## SrNiRuGa2 (I-4m2)
r2SCAN meta-GGA results
average volume of strontium atoms by Bader partitioning: 18.3 Å^3
average volume of nickel atoms by Bader partitioning: 16.4 Å^3
average volume of ruthenium atoms by Bader partitioning: 21.7 Å^3
average volume of gallium atoms by Bader partitioning: 18.8 Å^3